DFT results

O substituting for N at the Σ5 (210)[001] symmetric tilt boundary in rocksalt TiN, N-site substitution at the loosest site, GB area per solute 0.80 nm² by DFT-r2SCAN (remark: not checked against measurements) => segregation energy relative to a substitutional site in bulk TiN (negative = favorable segregation) -0.02 eV